r2SCAN meta-GGA gives Ta4Nb3Co6 in R-3m a worst-axis ρ_0λ of 18.9 ×10⁻¹⁶ Ω m² and a spin polarisation of the current of -8 %. r2SCAN meta-GGA gives Co2Hf5Pt in #140 a worst-axis ρ_0λ of 24.9 ×10⁻¹⁶ Ω m². r2SCAN meta-GGA gives RbLiCmO3 in #63 a worst-axis ρ_0λ of 265 ×10⁻¹⁶ Ω m² and a spin polarisation of the current of 100 %. r2SCAN meta-GGA gives SrPtAl2Ge in I4mm a worst-axis ρ_0λ of 25.7 ×10⁻¹⁶ Ω m². r2SCAN meta-GGA gives HfRu4Zr3 in #47 a worst-axis ρ_0λ of 19.4 ×10⁻¹⁶ Ω m². r2SCAN meta-GGA gives Lu2Ni12P7 in #174 a worst-axis ρ_0λ of 60.8 ×10⁻¹⁶ Ω m². r2SCAN+rVV10 gives Sb4TeY5 in #71 a worst-axis ρ_0λ of 45.5 ×10⁻¹⁶ Ω m². r2SCAN meta-GGA predicts that Ti6MnGa2 in P-62m has a worst-axis ρ_0λ of 35.6 ×10⁻¹⁶ Ω m². r2SCAN meta-GGA predicts that NiPtRuV in #47 has a worst-axis ρ_0λ of 11.1 ×10⁻¹⁶ Ω m² and a spin polarisation of the current of -51 %. r2SCAN meta-GGA predicts that Y3CuZn in Cmcm has a worst-axis ρ_0λ of 57.5 ×10⁻¹⁶ Ω m². r2SCAN meta-GGA predicts that IrZn in P-6m2 has a worst-axis ρ_0λ of 10.2 ×10⁻¹⁶ Ω m². r2SCAN meta-GGA predicts that As2SSeZr2 in #44 has a worst-axis ρ_0λ of 234 ×10⁻¹⁶ Ω m². r2SCAN meta-GGA predicts that DyIrSi in #62 has a worst-axis ρ_0λ of 33.9 ×10⁻¹⁶ Ω m². r2SCAN meta-GGA gives MnSc2Si in #38 a worst-axis ρ_0λ of 51.5 ×10⁻¹⁶ Ω m² and a spin polarisation of the current of 29 %. r2SCAN meta-GGA gives VZn13 in #12 a worst-axis ρ_0λ of 29.3 ×10⁻¹⁶ Ω m². r2SCAN meta-GGA gives LaNbRu2 in #123 a worst-axis ρ_0λ of 11.0 ×10⁻¹⁶ Ω m². r2SCAN meta-GGA predicts that Hf5Al3 in P63/mcm has a worst-axis ρ_0λ of 24.1 ×10⁻¹⁶ Ω m² and a spin polarisation of the current of -5 %. r2SCAN meta-GGA predicts that GaMg2Ni3 in #166 has a worst-axis ρ_0λ of 21.7 ×10⁻¹⁶ Ω m². r2SCAN+rVV10 predicts that AuBa2 in #12 has a worst-axis ρ_0λ of 38.3 ×10⁻¹⁶ Ω m² and a spin polarisation of the current of 3 %. r2SCAN meta-GGA predicts that Hf4MgZn in #123 has a worst-axis ρ_0λ of 26.9 ×10⁻¹⁶ Ω m². r2SCAN meta-GGA gives AgBBa2Pd6 in #166 a worst-axis ρ_0λ of 37.5 ×10⁻¹⁶ Ω m². r2SCAN meta-GGA gives HfPd2Zn in #59 a worst-axis ρ_0λ of 14.8 ×10⁻¹⁶ Ω m². r2SCAN meta-GGA gives AgIn3S8Sn2 in #160 a worst-axis ρ_0λ of 860 ×10⁻¹⁶ Ω m². r2SCAN meta-GGA gives Bi2CoHf6 in #189 a worst-axis ρ_0λ of 65.3 ×10⁻¹⁶ Ω m². r2SCAN meta-GGA gives TaNb2B4 in Immm a worst-axis ρ_0λ of 12.7 ×10⁻¹⁶ Ω m². r2SCAN meta-GGA gives TiZr3 in #44 a worst-axis ρ_0λ of 14.6 ×10⁻¹⁶ Ω m². r2SCAN meta-GGA gives Ca8GaSn2 in #12 a worst-axis ρ_0λ of 66.2 ×10⁻¹⁶ Ω m² and a spin polarisation of the current of 21 %. r2SCAN meta-GGA predicts that La3Si7Sr2 in #189 has a worst-axis ρ_0λ of 134 ×10⁻¹⁶ Ω m². r2SCAN meta-GGA predicts that Y3IrAg2 in Cmmm has a worst-axis ρ_0λ of 16.9 ×10⁻¹⁶ Ω m². r2SCAN+rVV10 predicts that RhRuSb6 in #12 has a worst-axis ρ_0λ of 52.4 ×10⁻¹⁶ Ω m². r2SCAN meta-GGA predicts that Ti5Co6In in Cmmm has a worst-axis ρ_0λ of 34.1 ×10⁻¹⁶ Ω m² and a spin polarisation of the current of 100 %. r2SCAN meta-GGA gives InPd2Zn in #123 a worst-axis ρ_0λ of 8.78 ×10⁻¹⁶ Ω m².